Ba3Sr2Ge3 (space group P1, triclinic) by r²SCAN => charge-current spin polarization P_j (majority spin positive) 0.0 %, ħω_p (minimum over directions) 0.60 eV, largest principal plasma frequency 1.83 eV, product of bulk resistivity and electron mean free path 69.3 10⁻¹⁶ Ω m², resistivity times electron mean free path along the axis where the product is smallest 47.6 10⁻¹⁶ Ω m², worst-axis ρλ product 310.2 10⁻¹⁶ Ω m²